Calculated properties

HfSn2S6 (P-31m) / rVV10 (remark: without LO-TO splitting) / maximum zone-center phonon frequency (no LO-TO splitting): 314 cm^-1
ordered In0.25Ga0.75Te0.75S0.25 (P3m1), (0001) biaxial strain, ε = +1% / r2SCAN+D3(BJ) (remark: without LO-TO splitting) / maximum zone-center phonon frequency (no LO-TO splitting): 288 cm^-1